B2GP-PLYP-D3(BJ)//ωB97X-D3(BJ) run on the gas-phase dissociative ionization e⁻ + MgH(OMe) → Mg(OMe) + H⁺ + 2 e⁻ (remark: not checked against measurements) finished: reaction threshold energy from thermochemistry at 0 K = 16.44 eV
r2SCAN on HSE06 geometries run on α-quartz silica (space group P3₂21), C(O) center, charge +1, spin 1/2, about C1 symmetry, nucleus: Si with 4 O at 1.59 to 1.64 Å, 4.24 Å from the atom with the most spin (remark: this charge is never the stable one; the isotropic part lacks core polarization) finished: Si-29 contact hyperfine constant = -9.95 MHz, anisotropic ²⁹Si hyperfine constant b (A∥ = a + 2b) = -0.87 MHz
optB88-vdW//rev-vdW-DF2 run on reaction Ti(Cp)* → Ti(cyclo[CCHCHCHCH])* + H* on Si/Ti-terminated C54-TiSi2(131) (axes a < b < c) (remark: the same calculation in rev-vdW-DF2 missed its lab check) finished: reaction barrier measured from the adsorbed reactant = 0.97 eV
scalar-relativistic r2SCAN run on free pair of neutral carbon and neon atoms, lowest state found, positive when the dipole vector (− to +) points toward Ne finished: dipole moment at a separation of 0.07 Å = -0.59 D, dipole moment at a separation of 0.1 Å = -1.03 D, dipole moment at a separation of 0.125 Å = -1.36 D, dipole moment at a separation of 0.15 Å = -1.63 D, dipole moment at a separation of 0.2 Å = -2.07 D, dipole moment at a separation of 0.25 Å = -2.24 D
B3LYP-D4/C-PCM run on first intermediate in the aqueous cleavage of the Si-N bond of SiF3-NHSi(OH)3 (a cluster model of silicon nitride) by HF with H3O⁺, 3 further explicit waters, etchant at 1 mol/L, its parts already together, associative path; at this point: adduct finished: length of the Si–N bond to the leaving group = 1.719 angstrom
rev-vdW-DF2//r2SCAN+rVV10 run on amorphous Al2O3 with 7.2 OH per nm², reaction O-H* + MoCl5 → O-MoCl4* + HCl at a full inhibitor layer of butylphosphonic acid (bound by BuPO3H2 + OH* → PC4H10O3* + H2O; 5.4 per nm²), 1.11 nm² cell (remark: not checked against measurements; from a constrained structure, not a true saddle; one patch of a glass that a learned potential made; the reference layer relaxed to a lower form; the slab has a lower form) finished: TS energy relative to separated reactants = 9.15 eV, ΔE‡ (from the adsorbed state) = 9.61 eV, ΔE_TS = E_TS(with inhibitor) − E_TS(without inhibitor), best site on each surface = 10.16 eV
LAK on r2SCAN geometries run on non-crystalline In-Ga oxide of metal composition In:Ga = 3:1, O atom (bonded to 2 In and 1 Ga at 1.88 to 2.10 Å), non-defective cell, melt-quench realization 4 (remark: such values missed their lab check; a learned potential made the glass) finished: ¹⁷O quadrupolar coupling constant C_Q = 5.79 MHz
r2SCAN+rVV10 run on a-HfO₂ (6.7 OH/nm²), reaction iPrOH → OiPr* + H* (by O-H scission; iPrOH = isopropanol), 1.19 nm² surface unit cell (remark: this method missed its lab check on barriers; one patch of a glass that a learned potential made) finished: ΔE‡ (from the adsorbed state) = 0.56 eV, TS energy relative to separated reactants = -0.69 eV
PBEsol run on Ti-substituted Pca2₁ HfO₂, 12.5% of cation sites, (111) film, 0% biaxial strain, one Hf₂₈Ti₄O₆₄ SQS (remark: not checked against measurements) finished: mean static dielectric constant at fixed strain = 26.8, static dielectric constant perpendicular to the film plane at constant strain = 26.4, mean high-frequency relative permittivity = 5.45, κ along the long axis a (static, fixed strain) = 23.5, ε_22(0), electronic plus ionic, at fixed strain = 29.6, static dielectric constant parallel to the polarization axis c at constant strain = 27.3
TASK on r2SCAN geometries run on F-43m phase of InAs with Te-for-As substitution at 6.25% of the As positions (doping level 1.1×10²¹ cm⁻³), ordered neutral dopants, r2SCAN+rVV10 lattice parameters of the pristine host, spin-orbit coupling neglected (remark: the same calculation in HSE06 missed its lab check; the sampled k-points may miss some valleys) finished: Fermi level position above the VBM = 2.069 eV, doping-induced increase in optical bandgap = 1.553 eV, optical effective mass of electrons m*_opt = 0.273 m_e, unscreened free-carrier plasma energy = 2.37 eV
LAK on r2SCAN geometries run on amorphous InGaZnO₄ generated with a cooling rate of 270 K/ps, O atom (bonded to 2 In and 1 Ga; 3.80 Å from the defect) at an O vacancy (charge 0; the missing O was bonded to 1 In and 2 Ga; nearest metals Ga at 1.7 Å, In at 2.0 Å, Ga at 2.1 Å, Ga at 3.0 Å and Zn at 3.3 Å) (remark: such values missed their lab check; a learned potential made the glass) finished: ¹⁷O quadrupolar coupling constant C_Q = 3.71 MHz
rev-vdW-DF2 run on surface dissociation step Ti(NH₃)Cl* + * → Ti(NH₂)Cl* + H* on N/Ti-terminated TiN(100) finished: stretched N-H bond length in the TS geometry (bond breaking) = 1.35 angstrom, magnitude of the TS imaginary frequency with the slab atoms held fixed = 1375 cm-1, net Bader charge of the adsorbate at the transition state = 0.22 e, zero-point energy correction to the forward activation energy = -0.13 eV
PBEsol run on β-Si₃N₄(0001) covered with NH₂ (6.0 nm⁻²) and NH (6.0 nm⁻²), band of the bend of CH bonded to two C and Hf (mixed with the C-C stretch of CH bonded to two C and Hf; the highest in wavenumber of 5 such; 2 modes per cell) at the reacting site after the step N-H* + HfCp(NMe2)3 → N-Hf(C5H5)(NMe2)2* + HNMe2, 1.5 nm² supercell (remark: not checked against measurements; the product may have lower forms) finished: IR intensity per cell from the dynamic dipole normal to the surface = 0.4 km/mol
rev-vdW-DF2 run on SiCl₂ on Si/Mo(110) at an Si precoverage of 14.3 atoms/nm², 1.12 nm² surface supercell (remark: this method missed its lab check on clean surfaces; the surface itself rearranges; the layer rearranges into a higher form than its reference, and a lower one may exist) finished: E_ads (negative if bound) = -1.87 eV, change in adsorption energy relative to the clean surface (positive = weaker binding) = 1.20 eV
ωB97X-D3(BJ) run on gaseous AlCl2(PH3), name: dichloro(phosphine)aluminium finished: net Hirshfeld charge on the Al atom = 0.22 e, Hirshfeld charge on each Cl atom = -0.26 e, q_Hirshfeld(PH3) = 0.29 e, Hirshfeld spin population ρ_spin(Al) = 0.75, Hirshfeld spin population ρ_spin of each Cl = 0.08, PH3 ligand spin population (Hirshfeld) = 0.10
BEEF-vdW on rev-vdW-DF2 geometries run on H-terminated Si(100)-(2×1) (one H per dimer atom), ordered monolayer of the alkene C14H28 (Si-H* + R-CH=CH2 → Si-CH2CH2R*, R = dodecyl), 3.38 molecules per square nanometre, with 2 in the computational cell (remark: not checked against measurements) finished: monolayer formation energy per molecule from the uncoated substrate and the vapor (negative values favorable) = -1.77 eV